First-principles data

formula & symmetry & case & functional & remark & top zone-centre optical mode [cm-1] \\
\hline
C1 V2 & P$\bar{3}$m1 & - & DFT (LDA) & without LO-TO splitting & 712 \\
ZnSnS3 & R-3 & - & r²SCAN+D3(BJ) & without LO-TO splitting & 366 \\
AlBiSe & P21/m & - & r²SCAN+D3(BJ) & without LO-TO splitting & 393 \\
Bi1 Li2 Sc1 Te4 & P2/m & - & DFT-r2SCAN & without LO-TO splitting & 232 \\
ordered Mg$_{0.5}$Cd$_{0.5}$Se$_{0.5}$Te$_{0.25}$S$_{0.25}$ & P1 & - & PET-OMat-S+D3(BJ) (machine-learned potential) & without LO-TO splitting & 334 \\
Cu1 In2 Pd1 & P4/mmm & - & DFT-PBEsol & without LO-TO splitting & 170 \\
Al3 V1 Zr2 & R$\bar{3}$m & +2.4% strain along the [0001] axis, no transverse cell relaxation & DFT-HSE06 & without LO-TO splitting & 447 \\
Bi1 Cd3 Cl1 I2 & Pm & - & DFT-PBEsol & without LO-TO splitting & 195 \\
Bi3 In1 Se6 & R3m & - & GFN1-xTB (tight binding) & without LO-TO splitting & 233 \\
Ta7 Zr1 & P4/mmm & - & DFT-HSE06 & without LO-TO splitting & 189 \\
F1 K1 Rb2 Te1 & P4/mmm & - & SevenNet-l3i5 (machine-learned potential) & without LO-TO splitting & 166 \\
In2 La1 Ni4 Y1 & P$\bar{6}$m2 & - & PET-OMat-S (machine-learned potential) & without LO-TO splitting & 202 \\